{"compound": "wurtzite AlN", "space_group": "P6₃mc", "system": "arsenic replacing aluminum (As_Al), net charge: -1, unpaired electrons: 1", "method": "r2SCAN meta-GGA", "on-site force constant of As along the softest direction [eV/Å²]": 9.6, "middle eigenvalue of the on-site force-constant matrix of As [eV/Å²]": 13.9, "largest eigenvalue of the on-site force-constant matrix of As [eV/Å²]": 15.2}